According to optB86b-vdW, In2S2Br (C2/m) has a formation energy of -0.61 eV/atom.
At the r2SCAN meta-GGA level, Y2CuGa3 (P3m1) shows a formation energy of -0.68 eV/atom.